Calculated properties

TiS2 (P-3m1), (0001)-plane biaxial strain: +0.5% / DFT (LDA) (remark: doubtful) / density of states within about 0.2 eV of the Fermi energy: 0.199 states/eV per atom
ordered ZnSe0.75S0.25 (Pm-3m) / DFT-PBE / density of states within about 0.2 eV of the Fermi energy: 0.250 states/eV per atom
NiSBr, two-dimensional crystal, keeping the CrSBr lattice / DFT (LDA) / density of states within about 0.2 eV of the Fermi energy: 0.619 states/eV per atom
ScZrPt4 (F-43m), keeping the ScZrIr4 lattice / DFT-PBE / density of states within about 0.2 eV of the Fermi energy: 0.690 states/eV per atom